We ran HSE06@PBE on Ge3Cl8 (P21/c) (+1.6% uniaxial strain along [010], other dimensions held) and found that its computed direct band gap is 2.439 eV.